compound, case, theory, remark, result
"SiCl2/NiSi(010), clean surface, Pnma setting (b shortest)", "undissociated, 0.89 molecules/nm²", vdW-DF2, "the thin slab distorts; the surface is metastable, as it has a lower form; at best metastable, as a reacted form is lower in r2SCAN+rVV10", shortest bond from adsorbate Si to surface Si 2.38 Å
SiBrI on Si-terminated hexagonal MoSi2(10-11), -, rev-vdW-DF2, "the surface itself rearranges; some starts fell apart, so it may be short-lived", shortest silicon-silicon bond from adsorbate to surface 2.38 Å; smallest bond length between Si of the adsorbate and Mo of the surface 2.49 Å; smallest bond length between I of the adsorbate and Si of the surface 2.79 Å; intramolecular Br–Si bond length of the adsorbed species 2.26 Å; intramolecular Si–I bond length of the adsorbed species 2.70 Å
SiBr2 on Si-terminated C54 TiSi2(111) with 17.6 preadsorbed Si atoms per nm², simulation cell of 1.36 nm² in the surface plane, rev-vdW-DF2, the surface itself rearranges; the layer rearranges into a lower form than its reference; the layer has a lower arrangement that the search missed; the search may have missed a lower arrangement of the layer, shortest silicon-silicon bond from adsorbate to surface 2.39 Å; max. Br-Si bond length (adsorbate) 2.27 Å